When Cu7Co (Fm-3m) is calculated with DFT-HSE06 (remark: not the ground state; doubtful), the bulk modulus B_0 is 127 GPa.

When ZnBeS2 (P3m1) is calculated with MACE-MPA-0 (machine-learned potential), the bulk modulus B_0 is 79 GPa.

When ZnTa (P4/mmm) is calculated with DFT-HSE06, the bulk modulus B_0 is 161 GPa.

When Lu4NO3 (Pm-3m) is calculated with SevenNet-0 (machine-learned potential), the bulk modulus B_0 is 160 GPa.

We ran DFT-PBEsol on AlNb (P6_3/mmc) and found that its bulk modulus B_0 is 148 GPa.

When ordered Al0.5In0.25Ga0.25As0.25Sb0.75 (Amm2) is calculated with DFT (LDA), the bulk modulus B_0 is 55 GPa.

We ran DFT (LDA) on LiAuS (Cmcm) and found that its bulk modulus B_0 is 35 GPa.

When Cu4IrHf (F-43m) is calculated with PET-OMat-S (machine-learned potential), the bulk modulus B_0 is 179 GPa.

We ran DFT-r2SCAN on CdZn3O4 (R-3m) and found that its bulk modulus B_0 is 180 GPa.

When Mn2BaPAs (I4mm) is calculated with DFT-PBEsol, the bulk modulus B_0 is 88 GPa.

We ran MACE-MPA-0 (machine-learned potential) on AuSrBaP (F-43m) and found that its bulk modulus B_0 is 34 GPa.

We ran MACE-MPA-0 (machine-learned potential) on BaSrPdO2Se (I4/mmm) and found that its bulk modulus B_0 is 56 GPa.